r2SCAN gives In diffusion within the Σ5 symmetric tilt grain boundary with (310) boundary plane and [001] tilt axis in fcc Cu (remark: this method missed its lab check) an In–V pair migration energy along [001] (Cu sites) of 1.43 eV, an In–V pair migration energy along [1-30] (Cu sites) of 1.47 eV, an Em(In_i) along [001], interstitial or interstitialcy of 1.34 eV and an Em(In_i) along [1-30], interstitial or interstitialcy of 1.45 eV.